r²SCAN gives hydrogen in an interstitial position complexed with a substitutional platinum dopant in Si (defect charge of +1) (remark: such values missed their lab check; one k-point can split like atoms by about 0.3 eV; the frozen core may make Si's shifts 10 to 20% too large) an initial-state EB(defective) − EB(pristine) for Si 2p, averaged over 2 atoms 3.9 Å from the defect center of 0.32 eV, a Si 2p initial-state CLS (binding-energy scale, perfect-crystal reference) of one atom at a distance of 4.1 Å from the defect centre of 0.20 eV and an initial-state EB(defective) − EB(pristine) for Si 2p, averaged over 2 atoms 4.4 Å from the defect center of 0.27 eV.